Computed values

r²SCAN+rVV10 run on hexagonal Bi2CrS4 in P6_3/mmc, No. 194 finished: ΔEf = -0.49 eV per atom
r²SCAN+rVV10 run on triclinic Sc2WTe5 in P1, No. 1 finished: ΔEf = -0.91 eV per atom
r²SCAN+rVV10 run on monoclinic NdAlBi2 in P2_1/m, No. 11 finished: ΔEf = -0.56 eV per atom
r2SCAN meta-GGA run on orthorhombic YMg2Pt in Cmcm, No. 63 finished: ΔEf = -0.76 eV per atom
r2SCAN meta-GGA run on LaSc3O6 in P21/c finished: ΔEf = -3.80 eV per atom
r²SCAN+U run on monoclinic FeScTaO5 in P2_1, No. 4 finished: ΔEf = -3.02 eV per atom
r²SCAN+rVV10 run on tetragonal Cs2TlNiCl6 in P4/mmm, No. 123 finished: ΔEf = -1.61 eV per atom
r2SCAN meta-GGA run on hexagonal Ru5B2 in P6_3/mmc, No. 194 finished: ΔEf = -0.15 eV per atom
r2SCAN meta-GGA run on triclinic SrCoMnN2 in P1, No. 1 finished: ΔEf = -0.55 eV per atom
r²SCAN+rVV10 run on orthorhombic CoNi2P in Pnma, No. 62 finished: ΔEf = -0.33 eV per atom
r²SCAN+U run on orthorhombic Ba2Sr6Ti5Re3O24 in Cmm2, No. 35 finished: ΔEf = -3.06 eV per atom
r2SCAN meta-GGA run on Na4WSe4S in P-1 finished: ΔEf = -0.96 eV per atom
r²SCAN+rVV10 run on rhombohedral Mo2Te3 in R-3, No. 148 finished: ΔEf = -0.19 eV per atom
r²SCAN+rVV10 run on monoclinic RhZrTe4 in C2/m, No. 12 finished: ΔEf = -0.73 eV per atom
r2SCAN meta-GGA run on tetragonal AgAlO2 in P4_2/mcm, No. 132 finished: ΔEf = -1.89 eV per atom
r²SCAN+rVV10 run on CuInGe2P4 in Pmn21 finished: ΔEf = -0.16 eV per atom
r²SCAN+rVV10 run on trigonal Ni4AlPSe4 in P3m1, No. 156 finished: ΔEf = -0.50 eV per atom
r²SCAN+U run on FeV(BO3)2 in P21/c finished: ΔEf = -2.42 eV per atom
r2SCAN meta-GGA run on tetragonal Mn2CoZn in P4/mmm, No. 123 finished: ΔEf = -0.15 eV per atom
r2SCAN meta-GGA run on LiBe4P3 in Cmcm finished: ΔEf = -0.46 eV per atom
r²SCAN+rVV10 run on hexagonal MoN2 in P6_3/mmc, No. 194 finished: ΔEf = -0.49 eV per atom
r2SCAN meta-GGA run on orthorhombic ThB in Pnma, No. 62, spin polarisation off finished: ΔEf = -0.31 eV per atom
r²SCAN+U run on rutile-type VF2 finished: ΔEf = -3.00 eV per atom
r2SCAN meta-GGA run on Ca2Au2O3 in Pmma finished: ΔEf = -1.79 eV per atom
r2SCAN meta-GGA run on tetragonal MgTa2N4 in P4_122, No. 91 finished: ΔEf = -1.22 eV per atom
r2SCAN meta-GGA run on orthorhombic Co6InN3 in Cmmm, No. 65 finished: ΔEf = 0.12 eV per atom
r2SCAN meta-GGA run on orthorhombic Mo2PdCu in Pmma, No. 51 finished: ΔEf = -0.01 eV per atom
r2SCAN meta-GGA run on K8Sr8Zr3Ti5Ru8O48 in R3m finished: ΔEf = -2.46 eV per atom
r2SCAN meta-GGA run on monoclinic MnScN2 in P2_1/c, No. 14 finished: ΔEf = -1.36 eV per atom
DFT (PBEsol) run on hexagonal Sc2Fe3Si in P6_3/mmc, No. 194 finished: ΔEf = -0.55 eV per atom
r²SCAN+rVV10 run on orthorhombic FeP3N6 in Ibam, No. 72 finished: ΔEf = -0.45 eV per atom
r2SCAN meta-GGA run on trigonal Co2AlSi2 in P-3m1, No. 164 finished: ΔEf = -0.45 eV per atom